DFT (PBE) run on orthorhombic TiNiSi in Pnma, orthorhombic, pressure: 6 GPa finished: distance from titanium to the furthest atom in its first coordination sphere = 2.868 Å, ΔV/V = -3.170 %
DFT (PBEsol) run on bronze-phase titania, (100) plane strained biaxially by -0.75% finished: distance from titanium to the furthest atom in its first coordination sphere = 2.131 Å, out-of-plane strain normal to (100) = 0.787 %
DFT-LDA run on ordered PbTi0.5Hf0.5O3 in Pmm2, orthorhombic, (001) plane strained biaxially by -1% finished: distance from titanium to the furthest atom in its first coordination sphere = 1.999 Å, out-of-plane strain normal to (001) = 1.315 %
DFT (PBE) run on Ti3Mo5CN7 in Cm, +3.6% biaxial strain in the (010) plane finished: distance from titanium to the furthest atom in its first coordination sphere = 2.251 Å, out-of-plane strain normal to (010) = -2.211 %